{"compound": "one Cl atom on free-standing monolayer H-phase WSe2 with the closest cross-face pair of Se vacancies", "system": "at the transition state for permeation", "method": "r²SCAN+rVV10", "remark": "bonds of the sheet break open", "distance along the surface normal from the sheet mid-plane [Å]": 0.49, "Cl Bader charge [e]": -0.68, "magnetic moment in the PAW sphere of Cl [Bohr magnetons]": 0.05, "minimum Cl(guest)–W(sheet) distance [Å]": 2.28, "largest sheet-atom displacement [Å]": 1.02, "sheet distortion energy ΔE_dist [eV]": 4.08}
{"compound": "single V atom on freestanding 1H-phase MoSe2 monolayer with both Se atoms removed from each of two neighbouring columns", "system": "at the site of strongest binding", "method": "r²SCAN+rVV10", "atom–sheet distance, measured from the sheet's mid-plane [Å]": 1.55, "Bader charge on the V atom [e]": 0.98, "Hirshfeld-partitioned spin magnetization on V [Bohr magnetons]": 2.16, "total magnetic moment [Bohr magnetons]": 3, "shortest vanadium–selenium distance [Å]": 2.48, "shortest vanadium–molybdenum distance [Å]": 2.52}
{"compound": "one Cs atom on free-standing monolayer 1H-MoTe2 with one Mo vacancy", "system": "where it lands", "method": "r²SCAN+rVV10", "remark": "this method missed its lab check", "atom–sheet distance, measured from the sheet's mid-plane [Å]": 4.78}
{"compound": "one Ca atom on suspended single-layer 1T-HfSe2 with a closest-spaced pair of V_Se, one per face", "system": "at its landing site", "method": "r²SCAN+rVV10", "remark": "this method missed its lab check", "atom–sheet distance, measured from the sheet's mid-plane [Å]": 2.72}
{"compound": "one Ar atom on free-standing graphene with a divacancy whose 4 rim atoms each carry one H", "system": "at the transition state for permeation", "method": "r²SCAN+rVV10", "distance along the surface normal from the sheet mid-plane [Å]": 0.00, "lateral distance from the defect center [Å]": 0.00, "Ar Bader charge [e]": 0.02, "minimum Ar(guest)–C(sheet) distance [Å]": 2.40, "minimum Ar(guest)–H(sheet) distance [Å]": 2.23, "mean in-plane displacement of the closest C atoms away from the guest (opening widening) [Å]": 0.15}
{"compound": "single Pt atom on unsupported 1H-phase TaS2 monolayer with one Ta atom removed", "system": "at the saddle point for penetration through the sheet", "method": "rev-vdW-DF2", "atom–sheet distance, measured from the sheet's mid-plane [Å]": 0.15, "Bader charge on the Pt atom [e]": 0.12, "Hirshfeld-partitioned spin magnetization on Pt [Bohr magnetons]": 0.15, "total magnetic moment [Bohr magnetons]": 0.85}
{"compound": "Re single atom + V_Te(top) + V_Te(bottom), same column, in free-standing 1H-MoTe2 monolayer", "system": "at the saddle point for penetration through the sheet", "method": "r²SCAN+rVV10", "remark": "the path didn't fully converge", "atom–sheet distance, measured from the sheet's mid-plane [Å]": 0.19, "Bader charge on the Re atom [e]": -0.21, "Hirshfeld-partitioned spin magnetization on Re [Bohr magnetons]": 0.97, "total magnetic moment [Bohr magnetons]": 1, "shortest rhenium–molybdenum distance [Å]": 2.35, "E_def(sheet) [eV]": 2.40}
{"compound": "single cadmium adatom on suspended monolayer TiS2 (1T polytype) without defects", "system": "at the saddle point for penetration through the sheet", "method": "r²SCAN+rVV10", "atom–sheet distance, measured from the sheet's mid-plane [Å]": 0.17, "Bader charge on the Cd atom [e]": 0.76, "Hirshfeld-partitioned spin magnetization on Cd [Bohr magnetons]": 0.00, "total magnetic moment [Bohr magnetons]": 0.01, "shortest cadmium–sulfur distance [Å]": 2.39, "shortest cadmium–titanium distance [Å]": 2.53}
{"compound": "single Ga atom on unsupported 1H-phase MoSe2 monolayer with one Mo atom removed", "system": "at its landing site", "method": "r²SCAN+rVV10", "remark": "this method missed its lab check", "atom–sheet distance, measured from the sheet's mid-plane [Å]": 0.00}
{"compound": "Ca adatom on freestanding h-BN monolayer with one missing hexagonal ring (six atoms)", "system": "at its landing site", "method": "r²SCAN+rVV10", "remark": "this method missed its lab check", "atom–sheet distance, measured from the sheet's mid-plane [Å]": 0.00}